{"formula": "trigonal K3AgHg2F9", "sg": "P-3m1", "xc": "r²SCAN", "volume [Å³ per atom]": 17.7}
{"formula": "Pb3Mg3(TeO6)(PO4)2", "sg": "P321", "xc": "r2SCAN shifted to the HSE06 gap", "refractive index at 589 nm (across c)": 1.89, "refractive index at 589 nm (along c)": 1.87}